Calculated properties

Calculations on Cu substituting for Al at the Σ5 (310)[001] symmetric tilt grain boundary in RuAl with the CsCl structure (lowest-energy site, one solute atom per 0.84 nm²) with r2SCAN yield a nearest Al neighbor distance of the Cu solute of 2.40 Å, a nearest Ru neighbor distance of the Cu solute of 2.59 Å, a Bader charge of the copper solute of -0.25 e and a Voronoi cell volume of the Cu solute of 15.2 Å³.